Compound & Symmetry & Functional & Result \\
\hline
ordered In$_{0.8}$Ga$_{0.2}$As & #119 & GGA-PBEsol & elastic constant C44 37.35 GPa; Poisson's ratio (Hill average) 0.288; Vickers hardness (empirical estimate) 4.293 GPa; longitudinal speed of sound in a polycrystal 4.150 km/s; transverse speed of sound in a polycrystal 2.264 km/s; elastic Debye temperature 250.4 K \\
Na$_2$ZnSnS$_4$ & #121 & MACE-MPA-0+D3(BJ) (machine-learned potential) & elastic constant C44 1.49 GPa; highest zone-centre vibration of the computed cell 324.3 cm⁻¹; Poisson's ratio (Hill average) 0.429 \\